Calculated properties

## Nb2SrC2 (P2/m)
DFT-r2SCAN results
d_min(Sr–first shell): 2.902 Å
longest Sr–X distance (X = first-shell neighbor): 3.728 Å

## ReW2 (Fmmm)
PET-MAD-S 1.6 (machine-learned potential) results
atomic volume: 16 A^3/atom

## ordered InP0.25Sb0.75 (Pmm2)
PET-OMAD-S (machine-learned potential) results
incompressibility: 46 GPa

## BIn2N3 (P3m1)
MACE-MPA-0 (machine-learned potential) results
atomic volume: 13 A^3/atom

## Y2InGaS6 (P-6m2), at 3 GPa
DFT-r2SCAN results
unit-cell edge length a: 4.178 Å
c-axis lattice parameter: 15.15 Å
ρ_calc: 4.022 g/cm^3
average nearest-neighbour interatomic distance: 2.500 Å
d_min(S–first shell): 2.364 Å
longest S–X distance (X = first-shell neighbor): 2.754 Å

## ordered Sn0.5Ge1.5SiN4 (Pm), (001) biaxial strain, ε = -1.6%
DFT-PBEsol results
remark: doubtful
strain energy: 5.938 meV per atom

## HgCd3Mg2Te6 (Cm), (100) biaxial strain, ε = +3%
DFT (LDA) results
theoretical Eg (direct): 0.520 eV

## BiLiK2Cl6 (P4/mmm)
PET-OMat-S (machine-learned potential) results
atomic volume: 32 A^3/atom

## Hf4WSi5 (R-3m), at 3 GPa
DFT-PBEsol results
DOS near EF (about ±0.2 eV): 0.299 states/eV per atom

## ordered PbSe0.5Te0.5 (P4mm), -0.5% strain applied along the [001] axis
GFN1-xTB (tight binding) results
strain energy: 0.139 meV per atom
uniaxial tensile stress (negative in compression): -0.291 GPa

## ZnPbSeTe (R3m), under 2 GPa
DFT-PBEsol results
unit-cell edge length a: 4.065 Å
c-axis lattice parameter: 20.42 Å
ρ_calc: 8.168 g/cm^3
average nearest-neighbour interatomic distance: 2.797 Å
mean distance d_avg of the 6 nearest atoms from the Zn site: 2.747 Å

## Mo2WN3 (P-6m2)
DFT-PBEsol results
ρ_calc: 11.73 g/cm^3
average nearest-neighbour interatomic distance: 2.158 Å
unit-cell edge length a: 2.829 Å
c-axis lattice parameter: 17.06 Å

## HfPtSe4 (P2/m)
rev-vdW-DF2 results
atomic volume: 23 A^3/atom

## PbRuBa2O6 (P4/mmm), +3.6% strain applied along the [100] axis
DFT-PBEsol results
remark: doubtful
DOS near EF (about ±0.2 eV): 0.173 states/eV per atom
spin polarisation in the vicinity of the Fermi level: -18.73 %

## InGa2As2Sb (P3m1), -1.2% uniaxial strain along [1-100]
MACE-MPA-0 (machine-learned potential) results
strain energy: 0.621 meV per atom
uniaxial tensile stress (negative in compression): -0.588 GPa

## Lu2CdS4 (Fd-3m), -0.8% biaxial strain in the (001) plane
MACE-MPA-0 (machine-learned potential) results
strain energy: 0.714 meV per atom
⟨σ∥⟩ (tension positive): -0.577 GPa